First-principles data

[PBEsol ΔSCF on r2SCAN+rVV10 geometries] OH-terminated amorphous SiO2 (4.1 OH nm⁻²), Si atom (in a molecule with no bond to the surface; bonded to 3 O and C) of intact adsorbed SiPh(OMe)3, surface coverage 0.69 nm⁻² (remark: not checked against measurements; one small patch, and a learned potential made the glass; the surface is metastable, as it has a lower form): core-level Si 2p3/2 binding-energy shift (relative to Si bonded to 3 O and C in gaseous SiPh(OMe)3) = 0.36 eV
[HSE06 ΔSCF on r2SCAN+rVV10 geometries] hydroxylated α-Al2O3(0001), with 15.3 bridging OH per nm², Si atom (in H2ISi; bonded to 2 H and I, and to O of the surface) of the adsorbed product of the step O-H* + SiH2I2 → O-SiH2I* + HI, coverage 0.73 per nm² (remark: not checked against measurements; the product may have lower forms): core-level Si 2p3/2 binding-energy shift (relative to Si bonded to 2 H and 2 I in gaseous SiH2I2) = -2.14 eV